CuInSiS$_{4}$ [I$\bar{4}$, #82] by DFT-r2SCAN => mean electron mass 0.31 electron masses
CsLiSrBr$_{4}$ [P2$_{1}$/m, #11] by r2SCAN+rVV10 => mean electron mass 0.38 electron masses
LiHoW2O8 [P2/c] by DFT-r2SCAN => mean electron mass 5.20 electron masses
pyrochlore lanthanum dititanate [Fd$\bar{3}$m, #227] by DFT-r2SCAN => mean electron mass 1.30 electron masses
KNaBeF4 [P21/m] by DFT-r2SCAN => mean electron mass 0.59 electron masses
Tl$_{3}$AsS$_{4}$ fangite by r2SCAN+rVV10 => mean electron mass 1.50 electron masses
SnGe2Br6 [P-3m1] by r2SCAN+rVV10 => mean electron mass 0.47 electron masses
KNaNp$_{2}$Br$_{8}$ [P$\bar{1}$, #2] by r2SCAN+rVV10 => mean electron mass 27.00 electron masses
Li$_{5}$SbO$_{5}$ [C2/m, #12] by DFT-r2SCAN => mean electron mass 0.56 electron masses
C4H10Sb [P-1] by r2SCAN+rVV10 => mean electron mass 0.22 electron masses
Li$_{2}$HfTiRh$_{2}$Sn$_{2}$ [P$\bar{4}$m2, #115] by DFT-r2SCAN => mean electron mass 2.30 electron masses
CrS2 [R3m] by r2SCAN+rVV10 => mean electron mass 3.90 electron masses
Mg$_{3}$MnBr$_{8}$ [R$\bar{3}$m, #166] by r2SCAN+U+rVV10 => mean electron mass 4.50 electron masses
YMoN$_{3}$ [Cmcm, #63] by DFT-r2SCAN => mean electron mass 0.91 electron masses
Pb$_{5}$Zr$_{3}$Ti$_{2}$O$_{15}$ (PZT 60/40) [R3m, #160] by DFT-r2SCAN => mean electron mass 5.10 electron masses
CuBe2GaS4 [I-42m] by DFT-r2SCAN => mean electron mass 0.63 electron masses
Rb$_{4}$Np$_{3}$PuO$_{12}$ [Fmmm, #69] by DFT-r2SCAN => mean electron mass 4.90 electron masses
In$_{2}$ZrS$_{3}$ [P2$_{1}$/m, #11] by r2SCAN+rVV10 => mean electron mass 0.70 electron masses
AcCuOS [P4/nmm, #129] by DFT-r2SCAN => mean electron mass 0.48 electron masses
K$_{2}$UPuN$_{4}$ [P2/m, #10] by DFT-r2SCAN => mean electron mass 8.30 electron masses
BaThAs$_{2}$ [R$\bar{3}$m, #166] by r2SCAN+rVV10 => mean electron mass 0.28 electron masses
(NH$_{4}$)$_{4}$P$_{2}$O$_{7}$ [C2/c, #15] by r2SCAN+rVV10 => mean electron mass 0.53 electron masses
KPO$_{3}$ (potassium metaphosphate) [P2$_{1}$/c, #14] by DFT-r2SCAN => mean electron mass 0.55 electron masses
K2NpCl6 [C2/m] by r2SCAN+rVV10 => mean electron mass 11.00 electron masses
Cs3RbAu2Bi2 [Pm] by r2SCAN+rVV10 => mean electron mass 0.31 electron masses
BaSr$_{2}$Po$_{3}$ [P$\bar{3}$m1, #164] by r2SCAN+rVV10 => mean electron mass 0.36 electron masses
CuNi$_{2}$Ge$_{4}$O$_{12}$ [P$\bar{1}$, #2] by r2SCAN+U => mean electron mass 10.00 electron masses
Ca$_{2}$In$_{2}$O$_{5}$ [Ima2, #46] by DFT-r2SCAN => mean electron mass 0.37 electron masses
RbCeCdTe$_{3}$ [Cmcm, #63] by r2SCAN+rVV10 => mean electron mass 21.00 electron masses
orthorhombic AlNaRb₂Sb₂ [Ibam, #72] by r2SCAN+rVV10 => mean electron mass 0.62 electron masses
Rb$_{2}$AgCuCl$_{4}$ [Fddd, #70] by r2SCAN+rVV10 => mean electron mass 0.45 electron masses
Mn$_{2}$HfSe$_{6}$ [C2/m, #12] by r2SCAN+rVV10 => mean electron mass 2.30 electron masses